DFT results

We ran PBE+D3(BJ) on Hf3ZrS3Se5 (P3m1) and found that its lattice constant a is 3.679 Å, its lattice constant c is 23.80 Å, its density is 6.653 g/cm³ and its mean distance to the nearest neighbour is 2.608 Å.
We ran optB88-vdW on Hf2Mo2Se5Te3 (P3m1) and found that its density of states within about 0.4 eV of the Fermi level is 0.405 states/eV per atom.